DFT results

W7TiSi13N28 (R3, rhombohedral)
functional: DFT (r2SCAN)
density ρ: 6.63 g/cc
energy above the convex hull of competing phases: 45 meV per atom
cohesive energy Ec: 6.29 eV/atom